Simulation summary

G0W0 from r2SCAN gives Ga2GeO5 (Pnnm) a lowest direct r2SCAN+G0W0 bandgap of 5.38 eV and a minimum direct gap minus fundamental gap from G0W0 on top of r2SCAN of 0.00 eV.

derived from diffusion Monte Carlo on cohesion (with LDA's fixed nodes) and from the RPA on formation and cohesion (on r2SCAN's orbitals) predicts that wurtzite-derived Mg2PN3 has a RPA underestimate of E_coh of 0.17 eV/atom.

r2SCAN+rVV10 predicts that tetragonal LiTcO4 (I-4, no. 82) has an atomic volume of 18.6 Å³/atom.

r2SCAN gives V2MnGa (Immm) a maximum atomic magnetic moment μ_max of 3.04 Bohr magnetons, a μ0M of 0.00 T and a magnitude of the spin polarisation P at the Fermi energy of 0.00 %.